Cu1 Pt6 Sc1 in P4/mmm by r²SCAN => mean atoms-in-molecules (AIM) basin volume for Sc 8.9 Å3, mean atoms-in-molecules (AIM) basin volume for Pt 17.0 Å3, mean atoms-in-molecules (AIM) basin volume for Cu 10.1 Å3